Crystal, Symmetry, Method, Result
TiW₃, Immm, r2SCAN, elongation of the equilibrium shape 1; flatness of the equilibrium shape 1.02; mean surface energy of the equilibrium shape 3.21 J/m²; formation energy of a 5 nm particle 0.342 eV per atom; sphericity of the equilibrium shape 0.95
CsNaHf₂Ta₃₂Bi₄, P4mm, r2SCAN+rVV10, elongation of the equilibrium shape 1; flatness of the equilibrium shape 11.74; share of the equilibrium shape on its main form of face 87 %; mean surface energy of the equilibrium shape 0.42 J/m²; sphericity of the equilibrium shape 0.40